Calculated properties

compound; symmetry; system; functional; remark; result; lab value
Hf2NbCN2; I4mm; (100) surface, 9.5 Å film; r2SCAN+SOC; -; work function φ 3.3 eV; -
ordered Mg₀.₇₅Zn₀.₂₅O; P4/nmm, #129; -; HISS; -; computed Eg (direct) 6.487 eV; -
hcp Sn (112̄0); P6₃/mmc, #194; 6.7 Å film; rVV10; -; work function φ 4.2 eV; Sn (phase not stated): work function = 4.4 eV (value at 0 K)
BaBiCuTe₃; P1̄, #2; neutral Cu_Bi center, 36-atom cell; r2SCAN meta-GGA; -; "average outward movement of the atoms coordinating the defect site -0.125 Å; maximum host-atom displacement Δr_max 0.649 Å"; -
CaMg₃N₆Nb₂; P1, #1; -; r2SCAN meta-GGA; -; enthalpy of formation -1.3 eV atom⁻¹; -
AgBi₂Pd₉; P4/mmm, #123; Au_Pd center (site 2 of 4), 1 in 18; MS-B86bl; doubtful: it includes the strain energy of another functional's geometry; substitution energy E_sub 0.2 eV; -
FePtRh₂; P4/mmm, #123; neutral V_Rh center, 32-atom cell; r2SCAN meta-GGA; -; "average DOS within approximately ±0.4 eV of the Fermi level 0.789 states/eV per atom; spin polarization near the Fermi level 1.49 %; largest single-site spin moment (m_max) 3.466 Bohr magnetons"; -
Sc2Te3; R-3; (10-10) surface, 8.1 Å film; DFT (PBEsol); -; computed band gap 0.4 eV; -